First-principles data

| crystal | system | functional | remark | result |
|---|---|---|---|---|
| Al–N bond-breaking step in the wet etching of AlN (modeled by the Al(OH)₂(H₂O)-NHAl(OH)₂(H₂O) cluster) by CH3COOH(aq) | with 3 extra explicit water molecules and 1 M etchant, route where the new group first attaches to the metal | LC-ωPBE-D3(BJ)/SMD//B3LYP-D4 | this method missed its lab check; the metal has fewer neighbors than in many solids, so may react far more easily than its film; the metal may hold too few waters; ωB97M-V's barriers on metals are below measured ones; forms with a further bridge, which can be much lower, were left out | activation free energy at 25 °C (largest rise from the reactants or any earlier minimum) 55.7 kJ mol⁻¹; log10 of the Eyring rate constant per bond (s⁻¹) at 25 °C and 1 M etchant 3.0 |
| H₃PO₄-assisted Si(NH₂)₂F-NH₂ + H2O reaction (aqueous Si–N cleavage, silicon nitride cluster model) | 3 additional explicit H₂O, etchant at 1 mol L⁻¹, alternative pathway (associative) rather than the lowest found | PBE0-D3(BJ)/SMD//B3LYP-D4 | this method missed its lab check; ωB97M-V's Si-N barriers are far below those from measured etch rates | activation free energy at 25 °C (largest rise from the reactants or any earlier minimum) 102.7 kJ mol⁻¹ |
| aqueous cleavage of the Hf-O bond of Hf(OH)3-OY(OH)2(H2O) (a cluster model of doped or mixed HfO2) by acid hydrolysis with H3O⁺ | 1 M etchant, +3 explicit H2O, hydrolytic cleavage | PBE0-D3(BJ)/SMD//B3LYP-D4 | this method missed its lab check; the metal has fewer neighbors than in many solids, so may react far more easily than its film; the metal may hold too few waters; ωB97M-V's barriers on metals are below measured ones; forms with a further bridge, which can be much lower, were left out | activation free energy at 25 °C (largest rise from the reactants or any earlier minimum) 38.2 kJ mol⁻¹; log10 of the Eyring rate constant per bond (s⁻¹) at 25 °C and 1 M etchant 6.1 |
| wet-etch step in which aqueous H₂O₂ breaks the Nb-O bond of the Nb₂O₅ cluster model NbO(OH)₂-ONbO(OH)₂ while keeping its own O-O bond | with 3 extra explicit water molecules and 1 M etchant, route where the new group first attaches to the metal | PBE0-D3(BJ)/SMD//B3LYP-D4 | this method missed its lab check; the metal has fewer neighbors than in many solids, so may react far more easily than its film; the metal may hold too few waters; ωB97M-V's barriers on metals are below measured ones; forms with a further bridge, which can be much lower, were left out | activation free energy at 25 °C (largest rise from the reactants or any earlier minimum) 21.9 kJ mol⁻¹; log10 of the Eyring rate constant per bond (s⁻¹) at 25 °C and 1 M etchant 8.9 |
| aqueous cleavage of the Si-H bond of Si(OSiH3)2(SiH3)-H (a cluster model of silicon's native oxide) by F⁻ | 3 additional explicit water molecules, 1 M etchant, associative mechanism | LC-ωPBE-D3(BJ)/SMD//B3LYP-D4 | this method missed its lab check | activation free energy at 25 °C (largest rise from the reactants or any earlier minimum) 77.0 kJ mol⁻¹; log10 of the Eyring rate constant per bond (s⁻¹) at 25 °C and 1 M etchant -0.7 |
| Al–O bond rupture upon HF₂⁻ attack on the Al-silicate model compound Al(OH)₂(H₂O)-OSi(OH)₃ in aqueous media | with 3 extra explicit water molecules and 1 M etchant, route where the new group first attaches to the metal | LC-ωPBE-D3(BJ)/SMD//B3LYP-D4 | this method missed its lab check; the metal has fewer neighbors than in many solids, so may react far more easily than its film; the metal may hold too few waters; ωB97M-V's barriers on metals are below measured ones; forms with a further bridge, which can be much lower, were left out | activation free energy at 25 °C (largest rise from the reactants or any earlier minimum) 54.6 kJ mol⁻¹; log10 of the Eyring rate constant per bond (s⁻¹) at 25 °C and 1 M etchant 3.2 |
| oxidation of the Si–H bond in the SiGe cluster model Si(GeH₃)₃–H by H₂O₂ in aqueous solution | 3 additional explicit water molecules, 1 M etchant, stepwise oxidation | r2SCAN-D4/SMD//B3LYP-D4 | this method missed its lab check | activation free energy at 25 °C (largest rise from the reactants or any earlier minimum) 102.2 kJ mol⁻¹; log10 of the Eyring rate constant per bond (s⁻¹) at 25 °C and 1 M etchant -5.1 |
| the aqueous cleavage of the Si-N bond of Si(NHSiH3)2(NH2)-NH2 (a cluster model of silicon nitride) by H3PO4 | 3 further explicit waters, etchant at 1 mol/L, an alternative to the lowest path found, associative path | PBE0-D3(BJ)/SMD//B3LYP-D4 | this method missed its lab check; rough, as a constrained structure stands in for a saddle; ωB97M-V's Si-N barriers are far below those from measured etch rates | activation free energy at 25 °C (largest rise from the reactants or any earlier minimum) 33.0 kJ mol⁻¹ |
| SiON wet-etch step in which F⁻ cleaves the Si-N bond of the model cluster Si(OSiH₃)₃-NHSiH₃ in water | 3 additional explicit water molecules, 1 M etchant, associative mechanism | ωB97M-V/C-PCM//B3LYP-D4 | this method missed its lab check; ωB97M-V's Si-N barriers are far below those from measured etch rates | activation free energy at 25 °C (largest rise from the reactants or any earlier minimum) 82.6 kJ mol⁻¹; log10 of the Eyring rate constant per bond (s⁻¹) at 25 °C and 1 M etchant -1.7 |
| aqueous cleavage of the Si-Si bond of SiH3-SiH3 (a cluster model of silicon) by HF with HCl | microsolvated by 3 additional H2O, c(preassociated etchant) = 1 mol/L, direct path without an adduct | ωB97M-V/SMD//B3LYP-D4 | this method missed its lab check | activation free energy at 25 °C (largest rise from the reactants or any earlier minimum) 114.4 kJ mol⁻¹; log10 k (Eyring, per bond, k in s⁻¹, 25 °C, 1 M preassociated etchant) -7.3 |
| wet-etch reaction in which aqueous H₃O⁺ hydrolyzes the P-O bond of PO(OH)₂-OPO(OH)₂ (a molecular model of phosphosilicate glass) | 3 additional explicit water molecules, 1 M etchant, associative mechanism | PBE0-D3(BJ)/SMD//B3LYP-D4 | this method missed its lab check; probably too high, as the hydronium must stay beside the bond | activation free energy at 25 °C (largest rise from the reactants or any earlier minimum) 89.9 kJ mol⁻¹; log10 of the Eyring rate constant per bond (s⁻¹) at 25 °C and 1 M etchant -3.0 |
| attack of H₂O₂ on the oxidized hafnium nitride surface model Hf(OH)₃-NH₂ in water that cleaves Hf–N and leaves O–O intact | with 3 extra explicit water molecules and 1 M etchant, route where the new group first attaches to the metal | ωB97M-V/C-PCM//B3LYP-D4 | this method missed its lab check; the metal has fewer neighbors than in many solids, so may react far more easily than its film; the metal may hold too few waters; ωB97M-V's barriers on metals are below measured ones | activation free energy at 25 °C (largest rise from the reactants or any earlier minimum) 56.3 kJ mol⁻¹; log10 of the Eyring rate constant per bond (s⁻¹) at 25 °C and 1 M etchant 2.9 |
| aqueous cleavage of the B-N bond of B(OH)2-NHB(NH2)2 (a cluster model of boron nitride) by H3PO4 | 3 additional explicit water molecules, 1 M etchant, associative mechanism | ωB97M-V/SMD//B3LYP-D4 | this method missed its lab check | activation free energy at 25 °C (largest rise from the reactants or any earlier minimum) 37.0 kJ mol⁻¹; log10 of the Eyring rate constant per bond (s⁻¹) at 25 °C and 1 M etchant 6.3; log10 of the bimolecular Eyring rate constant per bond (L mol⁻¹ s⁻¹, 25 °C, dilute limit) 6.3 |
| Si–Si bond-breaking reaction in H2O solution between the F⁻ anion and an edge SiH₂-Si unit of the H-saturated Si10 cage representing a silicon (100) facet | 3 additional explicit waters, etchant concentration 1 mol/L, direct mechanism with no adduct formation, alternative to the lowest-energy path located | LC-ωPBE-D3(BJ)/SMD//B3LYP-D4 | this method missed its lab check; rough, as a constrained structure stands in for a saddle | activation free energy at 25 °C (largest rise from the reactants or any earlier minimum) 117.7 kJ mol⁻¹ |
| the aqueous cleavage of the Si-N bond of Si(NH2)2F-NHSiH3 (a cluster model of silicon nitride) by HF2⁻ | 1 further explicit water, etchant at 1 mol/L, associative path | ωB97M-V/C-PCM//B3LYP-D4 | this method missed its lab check; probably overstates the barrier, as another protonated group would leave first; with so few waters the separated reactants lie too high, so the etchant seems too reactive; ωB97M-V's Si-N barriers are far below those from measured etch rates | activation free energy at 25 °C (largest rise from the reactants or any earlier minimum) 47.4 kJ mol⁻¹; log10 of the Eyring rate constant per bond (s⁻¹) at 25 °C and 1 M etchant 4.5 |
| reaction of HBr with InCl₂(H₂O)–PH₂ (model compound for InP) that cleaves the In–P linkage in aqueous solution | 1 M pre-complexed etchant, +3 explicit H2O, new metal-ligand bond forms first | LC-ωPBE-D3(BJ)/SMD//B3LYP-D4 | this method missed its lab check; the metal has fewer neighbors than in many solids, so may react far more easily than its film; the metal may hold too few waters; ωB97M-V's barriers on metals are below measured ones | activation free energy at 25 °C (largest rise from the reactants or any earlier minimum) 36.6 kJ mol⁻¹; log10 k (Eyring, per bond, k in s⁻¹, 25 °C, 1 M preassociated etchant) 6.4 |
| reaction of H₂SO₄ with In(OH)₂(H₂O)–PH₂ (model compound for InP) that cleaves the In–P linkage in aqueous solution | 1 M pre-complexed etchant, +3 explicit H2O, new metal-ligand bond forms first | PBE0-D3(BJ)/SMD//B3LYP-D4 | this method missed its lab check; the metal has fewer neighbors than in many solids, so may react far more easily than its film; the metal may hold too few waters; ωB97M-V's barriers on metals are below measured ones | activation free energy at 25 °C (largest rise from the reactants or any earlier minimum) 78.5 kJ mol⁻¹; log10 k (Eyring, per bond, k in s⁻¹, 25 °C, 1 M preassociated etchant) -1.0 |
| reaction of HF with Si(OH)₃–OSiH₃ (model compound for SiO₂) that cleaves the Si–O linkage in aqueous solution | 3 additional explicit water molecules, 1 M etchant, associative mechanism | ωB97M-V/C-PCM//B3LYP-D4 | this method missed its lab check | activation free energy at 25 °C (largest rise from the reactants or any earlier minimum) 67.5 kJ mol⁻¹; log10 of the Eyring rate constant per bond (s⁻¹) at 25 °C and 1 M etchant 1.0 |
| the aqueous cleavage of the Zr-O bond of ZrF3-OZr(OH)3 (a cluster model of ZrO2) by OH⁻ | 3 further explicit waters, etchant at 1 mol/L, hydrolysis | LC-ωPBE-D3(BJ)/SMD//B3LYP-D4 | this method missed its lab check; the metal has fewer neighbors than in many solids, so may react far more easily than its film; the metal may hold too few waters; ωB97M-V's barriers on metals are below measured ones; forms with a further bridge, which can be much lower, were left out | activation free energy at 25 °C (largest rise from the reactants or any earlier minimum) 59.8 kJ mol⁻¹; log10 of the Eyring rate constant per bond (s⁻¹) at 25 °C and 1 M etchant 2.3 |
| aqueous cleavage of the Ge-Ge bond of Ge(GeH3)(OH)2-GeH3 (a cluster model of germanium) by HF with HCl | with 3 extra water molecules treated explicitly, 1 mol L⁻¹ preassembled etchant, via an associative pathway | r2SCAN-D4/SMD//B3LYP-D4 | this method missed its lab check; ωB97M-V's barriers for Ge and SiGe are far above those from measured etch rates | activation free energy at 25 °C (largest rise from the reactants or any earlier minimum) 134.2 kJ mol⁻¹; log10 k (Eyring, per bond, k in s⁻¹, 25 °C, 1 M preassociated etchant) -10.7 |
| Si–H oxidation in Si(SiH₃)(OH)₂–H (Si model cluster) by HO₂⁻(aq) | 3 additional explicit water molecules, 1 M etchant, stepwise oxidation | ωB97M-V/C-PCM//B3LYP-D4 | this method missed its lab check | activation free energy at 25 °C (largest rise from the reactants or any earlier minimum) 59.1 kJ mol⁻¹; log10 of the Eyring rate constant per bond (s⁻¹) at 25 °C and 1 M etchant 2.4 |
| Si-O scission by HF with HCl (aqueous, SiO₂ modeled as the cluster SiF₃-OSiH₃) | with 3 extra water molecules treated explicitly, 1 mol L⁻¹ preassembled etchant, via an associative pathway | DLPNO-CCSD(T)/CBS//B3LYP-D4 plus ωB97M-V/SMD solvation | this method missed its lab check | activation free energy at 25 °C (largest rise from the reactants or any earlier minimum) 44.2 kJ mol⁻¹; log10 k (Eyring, per bond, k in s⁻¹, 25 °C, 1 M preassociated etchant) 5.1 |
| Si–N bond cleavage in the silicon nitride cluster model SiF₃-NHSiH₃ by HF with acetic acid in aqueous solution | with 3 extra water molecules treated explicitly, 1 mol L⁻¹ preassembled etchant, via an associative pathway | LC-ωPBE-D3(BJ)/SMD//B3LYP-D4 | this method missed its lab check; ωB97M-V's Si-N barriers are far below those from measured etch rates | activation free energy at 25 °C (largest rise from the reactants or any earlier minimum) 45.0 kJ mol⁻¹; log10 k (Eyring, per bond, k in s⁻¹, 25 °C, 1 M preassociated etchant) 4.9 |
| breaking of the germanium-germanium bond in GeH(GeH₃)F-GeH₃ (a molecular model of germanium) by the HF₂⁻ ion in water | 3 additional explicit water molecules, 1 M etchant, associative mechanism | r2SCAN-D4/SMD//B3LYP-D4 | this method missed its lab check; ωB97M-V's barriers for Ge and SiGe are far above those from measured etch rates | activation free energy at 25 °C (largest rise from the reactants or any earlier minimum) 132.2 kJ mol⁻¹; log10 of the Eyring rate constant per bond (s⁻¹) at 25 °C and 1 M etchant -10.4 |
| aqueous-phase reaction of OH⁻ with SiH₂(OH)-Si(OH)₃ (Si cluster model) that breaks the Si-Si bond | 3 additional explicit water molecules, 1 M etchant, associative mechanism | ωB97M-V/C-PCM//B3LYP-D4 | this method missed its lab check | activation free energy at 25 °C (largest rise from the reactants or any earlier minimum) 46.3 kJ mol⁻¹; log10 of the Eyring rate constant per bond (s⁻¹) at 25 °C and 1 M etchant 4.7 |
| cleavage of the Si-N bond in Si(NH₂)F₂-NHSiH₃ (a Si3N4 model cluster) by aqueous F⁻ | 3 additional explicit water molecules, 1 M etchant, associative mechanism | ωB97M-V/C-PCM//B3LYP-D4 | this method missed its lab check; ωB97M-V's Si-N barriers are far below those from measured etch rates | ΔG‡(25 °C, largest rise from reactants or any earlier minimum, incl. off-path) 60.9 kJ mol⁻¹; log10 of the Eyring rate constant per bond (s⁻¹) at 25 °C and 1 M etchant 2.1 |
| the aqueous cleavage of the Si-N bond of Si(OH)3-NHCH3 (a cluster model of SiCN) by OH⁻ | 3 further explicit waters, etchant at 1 mol/L, an alternative to the lowest path found, associative path | PBE0-D3(BJ)/SMD//B3LYP-D4 | this method missed its lab check; ωB97M-V's Si-N barriers are far below those from measured etch rates | activation free energy at 25 °C (largest rise from the reactants or any earlier minimum) 57.5 kJ mol⁻¹ |
| the aqueous cleavage of the Si-Si bond of SiH(OH)-Si on an edge of a ten-atom cage cut from silicon and capped with H, as on a (100) face (a cluster model of silicon) by water | 3 further explicit waters, in pure water, direct path with no adduct | LC-ωPBE-D3(BJ)/SMD//B3LYP-D4 | this method missed its lab check | activation free energy at 25 °C (largest rise from the reactants or any earlier minimum) 92.1 kJ mol⁻¹; log10 of the Eyring rate constant per bond (s⁻¹) in pure water at 25 °C -3.3 |
| aqueous-phase oxidation of Ge(SiH₃)(OH)₂-SiH₃ (a cluster representing SiGe) at the Ge-Si bond by the HO₂⁻ ion | 2 additional explicit water molecules, 1 M etchant, stepwise oxidation, alternative to the lowest pathway found | PBE0-D3(BJ)/SMD//B3LYP-D4 | this method missed its lab check; rough, as a constrained structure stands in for a saddle; ωB97M-V's barriers for Ge and SiGe are far above those from measured etch rates | activation free energy at 25 °C (largest rise from the reactants or any earlier minimum) 50.0 kJ mol⁻¹ |
| the aqueous oxidation of the Ge-Si bond of GeH(SiH3)2-SiH3 (a cluster model of SiGe) by H2O2 | 3 further explicit waters, etchant at 1 mol/L, one-step oxidation | r2SCAN-D4/SMD//B3LYP-D4 | this method missed its lab check; ωB97M-V's barriers for Ge and SiGe are far above those from measured etch rates | activation free energy at 25 °C (largest rise from the reactants or any earlier minimum) 88.2 kJ mol⁻¹; log10 of the Eyring rate constant per bond (s⁻¹) at 25 °C and 1 M etchant -2.7 |
| the aqueous cleavage of the Si-C bond of Si(OH)3-CH2CH2SiH3 (a cluster model of SiC or SiCO) by acid hydrolysis with H3O⁺ | 3 further explicit waters, etchant at 1 mol/L, an alternative to the lowest path found, direct path with no adduct | ωB97M-V/C-PCM//B3LYP-D4 | this method missed its lab check; probably too high, as the hydronium must stay beside the bond | activation free energy at 25 °C (largest rise from the reactants or any earlier minimum) 220.6 kJ mol⁻¹ |
| aqueous cleavage of the Si-C bond of Si(OH)3-CH2NH2 (a cluster model of a low-k film, as made or after a plasma) by F⁻ | 3 additional explicit water molecules, 1 M etchant, associative mechanism | PBE0-D3(BJ)/SMD//B3LYP-D4 | this method missed its lab check | activation free energy at 25 °C (largest rise from the reactants or any earlier minimum) 112.1 kJ mol⁻¹; log10 of the Eyring rate constant per bond (s⁻¹) at 25 °C and 1 M etchant -6.8 |